Simulation summary

crystal & symmetry & system & theory & remark & result \\
\hline
zircon-type HfSiO$_{4}$ & - & nearest-neighbor $\mathrm{V_{O}}$–$\mathrm{N_{O}}$ pair, in the lowest-energy configuration along its migration path & HSE & a rival form or path lies close; not checked against measurements & lowest of the three principal elastic dipole components, charge -1, Fermi level pinned to the VBM (positive = lattice dilation) -3.4 eV; middle principal elastic dipole moment at charge -1, Fermi level at VBM (sign convention: positive expands the crystal) 0.1 eV; elastic dipole tensor, max. principal value (q = -1, E$_{F}$ at VBM, > 0 for expansion) 0.3 eV \\
zinc-blende InP & F$\bar{4}$3m & nearest-neighbor $\mathrm{P_{In}}$–$\mathrm{C_{P}}$ pair, energetically preferred configuration in each charge state & HSE & - & lowest of the three principal elastic dipole components, charge +1, Fermi level pinned to the VBM (positive = lattice dilation) -20.2 eV; middle principal elastic dipole moment at charge +1, Fermi level at VBM (sign convention: positive expands the crystal) -17.2 eV; elastic dipole tensor, max. principal value (q = +1, E$_{F}$ at VBM, > 0 for expansion) -17.2 eV \\
β-Ga$_{2}$O$_{3}$ & - & nearest-neighbor $\mathrm{Zr_{Ga}}$–$\mathrm{Be_{Ga}}$ pair, energetically preferred configuration in each charge state & r²SCAN & not checked against measurements & lowest eigenvalue of the elastic dipole tensor in charge state 0 (positive for lattice expansion) -2.4 eV; intermediate eigenvalue of the elastic dipole tensor in charge state 0 (positive for lattice expansion) -0.4 eV; maximum eigenvalue of the elastic dipole tensor P$_{ij}$ for q = 0 (positive = expansive) 0.1 eV \\
HfO2 & Pca21 & Mg on Hf's site next to Y on Hf's site, in its lowest form at each charge & HSE & the pair may not be bound; not checked against measurements & lowest of the three principal elastic dipole components, charge -3, Fermi level pinned to the VBM (positive = lattice dilation) 8.1 eV; middle principal elastic dipole moment at charge -3, Fermi level at VBM (sign convention: positive expands the crystal) 17.3 eV; elastic dipole tensor, max. principal value (q = -3, E$_{F}$ at VBM, > 0 for expansion) 19.8 eV \\
c-In$_{2}$O$_{3}$ & - & nearest-neighbor $\mathrm{Zr_{In}}$–$\mathrm{Mg_{In}}$ pair, energetically preferred configuration in each charge state & HSE & the supercell may bias an open shell's anisotropy; not checked against measurements & lowest of the three principal elastic dipole components, charge +1, Fermi level pinned to the VBM (positive = lattice dilation) -6.1 eV; middle principal elastic dipole moment at charge +1, Fermi level at VBM (sign convention: positive expands the crystal) -4.7 eV; elastic dipole tensor, max. principal value (q = +1, E$_{F}$ at VBM, > 0 for expansion) -1.9 eV \\
2H-AlN & - & nearest-neighbor $\mathrm{Si_{Al}}$–$\mathrm{Hf_{Al}}$ pair, energetically preferred configuration in each charge state & DD-r²SCAN & not checked against measurements & lowest of the three principal elastic dipole components, charge +1, Fermi level pinned to the VBM (positive = lattice dilation) 3.4 eV; middle principal elastic dipole moment at charge +1, Fermi level at VBM (sign convention: positive expands the crystal) 8.4 eV; elastic dipole tensor, max. principal value (q = +1, E$_{F}$ at VBM, > 0 for expansion) 10.5 eV \\
zinc-blende GaAs & F-43m & Si on As's site next to Sn on Ga's site, in its lowest form at each charge & DD-r²SCAN & - & lowest eigenvalue of the elastic dipole tensor in charge state 0 (positive for lattice expansion) 4.4 eV; intermediate eigenvalue of the elastic dipole tensor in charge state 0 (positive for lattice expansion) 4.4 eV; maximum eigenvalue of the elastic dipole tensor P$_{ij}$ for q = 0 (positive = expansive) 4.7 eV \\
wurtzite BeO & P63mc & N on O's site next to a vacancy of O, in the lowest form on its migration path & HSE & a rival form or path lies close; not checked against measurements & lowest of the three principal elastic dipole components, charge -1, Fermi level pinned to the VBM (positive = lattice dilation) -3.1 eV; middle principal elastic dipole moment at charge -1, Fermi level at VBM (sign convention: positive expands the crystal) 3.5 eV; elastic dipole tensor, max. principal value (q = -1, E$_{F}$ at VBM, > 0 for expansion) 4.2 eV \\